DFT results

| Crystal | Space group | Functional | Result |
|---|---|---|---|
| Cs2Sb3As3Te | No. 14 | r2SCAN+rVV10 | theoretical density 4.56 g cm⁻³; energy relative to competing phases 100 meV per atom; atomisation energy per atom 2.75 eV per atom |
| Gd13Sc3O24 | R-3 | HSE | calculated VBM–CBM gap 5.22 eV |